Compound; Symmetry; System; Method; ħω of F (softer of two modes perpendicular to the path, fixed host) [meV]; Energy ħω of the higher of the two F modes transverse to the diffusion path (frozen lattice) [meV]
platinum dialuminide; Fm-3m, cubic; interstitial F (F_{i}) diffusion, highest saddle point along the three-dimensional migration path, F with 3 Al in its first coordination shell; r²SCAN; 22; 41